Calculated properties

surface reaction CH3OH* → CH3* + OH* on η2 CuAl(001) (Al/Cu termination, b < c < a setting) / r2SCAN+rVV10//rev-vdW-DF2 (remark: the same calculation in rev-vdW-DF2 missed its lab check) / activation barrier from the adsorbed reactant 1.25 eV / energy of the transition state relative to the gas-phase reactant 0.15 eV
Zn_Al defect near the interface between amorphous Al2O3 and the amorphous InGa3Zn2O8 beneath it, d = 0.7 Å from interface 1 into a-Al2O3, local coordination 6 × O / TASK (remark: one site in one model; shallow levels aren't counted) / stable charge across the gap of amorphous InGa3Zn2O8 -1 e
an In vacancy near the interface of pseudomorphic In0.5Ga0.5As on InP(001), 0.8 Å into the InP from interface 1, at a site bonded to 2 As + 2 P / HISS (remark: one site in one model; shallow levels aren't counted; the defect moves or rebonds away from this site) / stable charge with the Fermi level at the VBM of In0.5Ga0.5As 3 e / stable charge with the Fermi level at the CBM of In0.5Ga0.5As -3 e
OH-terminated α-cristobalite SiO2(101) with 4.9 single Si-OH groups per nm², band of the Si-O stretch of OH bonded to Si (mixed with the motion of the slab's own bonds; one mode per cell) at the reacting site before the step O-HfCl3* + H2Se → O-HfCl2(SeH)* + HCl (earlier: HfCl4 binds at O-H and loses Cl as HCl), simulation cell of 1.6 nm² / r2SCAN+rVV10 / mean length of the stretching bonds 1.619 Å / Cartesian force constant between the bond's two atoms (along the bond) 27.7 eV/Å² / share of the named motion in the band 64 %